r²SCAN gives Co substituting for Ag in NaAgO (sodium silver oxide) [Cmme] (site fraction 1/8) a cell parameter a of 5.597 Å, a unit-cell parameter b of 6.132 Å, a lattice parameter c of 5.288 Å, an average bond length at the dopant site (2 nearest neighbors) of 1.822 Å and a per-atom volume change ΔV/V_0 of -1.081 %.
HISS predicts that Br substituting for At (2-fold site) in a sheet of LaAt3 (site fraction 1/24) has a computed largest gap near E_F of 2.940 eV and a computed E_LUMO − E_HOMO of 2.940 eV.
HSE predicts that the Pd-Al compound Pd2Al [Pnma] has an average DOS within approximately ±0.4 eV of the Fermi level of 0.286 states/eV per atom.
LDA gives the (001) face of Zr5S2 (zirconium sulfide) [C2/c] (9.6 Å thin film) a work function Φ of 3.79 eV.
HSE12s predicts that the (110) surface of SrAg2Al2 [P4/nmm] (8.8 Å film) has a work function Φ of 3.70 eV.
TM gives half-Heusler HfRuSb (remark: doubtful: it includes the strain energy of another functional's geometry) a ΔH_f of -0.52 eV per atom.
MACE-MPA-0 (machine-learned potential) gives Ti3Cu4Ge2 [P-62m] a c44 of 79.73 GPa, a polycrystalline Poisson's ratio ν (Hill average) of 0.306, a longitudinal sound speed in the polycrystalline material of 5.598 km s⁻¹, a transverse sound velocity v_t of the polycrystalline aggregate of 2.959 km s⁻¹ and an elastic Debye temperature θ_D of 405.8 K.
GGA-PBEsol gives the La-Rh-Au compound La2Rh2Au [P4/mbm] a bulk modulus B of 103 GPa.
r²SCAN gives CaMgMo2O8 (calcium magnesium molybdenum oxide) [P422] a m_e* of 2.04 m_0.
GGA-PBEsol gives a neutral Rh vacancy in TiRh4Al3 [P4/mmm] (32-atom cell, from the pure elements) an E_f of 1.78 eV.
r2SCAN+SOC predicts that a neutral Si monovacancy in La3RhIn3Si2 (lanthanum rhodium indium silicide) [P31m] (27-site supercell) has an average DOS within approximately ±0.4 eV of the Fermi level of 0.480 states/eV per atom.
r²SCAN gives the (110) surface of LiTl [Pm-3m] (12.1 Å film) a mean nearest-neighbour distance of 2.948 Å, a film thickness (nucleus to nucleus) of 9.831 Å and a min. internuclear distance of 2.906 Å.